DFT-PBE gives trigonal hafnium molybdenum tantalum silicide (Hf4MoTa5Si6) in P3 (remark: doubtful: the average over energy may be far from the value at the Fermi level itself, and can even change the other way) a N(E) within ~0.4 eV of E_F of 0.655 states/eV per atom.
DFT (LDA) gives CaPb9Co2 in P6/mmm (on the lattice of CaMg9Co2) a N(E) within ~0.4 eV of E_F of 0.651 states/eV per atom.
r²SCAN+rVV10 gives trigonal ordered Sn1.5Ge0.5C in P3m1 (at 4 gigapascals) a N(E) within ~0.4 eV of E_F of 0.177 states/eV per atom.
DFT-r2SCAN gives hexagonal lutetium nickel phosphide (Lu2Ni12P7) in P-6 (+4.5% (0001) biaxial strain) a N(E) within ~0.4 eV of E_F of 0.541 states/eV per atom.